{"compound": "AgAl", "space_group": "P-3m1", "system": "(10-10) surface, 7.7 Å film", "method": "DFT (r2SCAN)", "E_vac − EF [eV]": 4.26}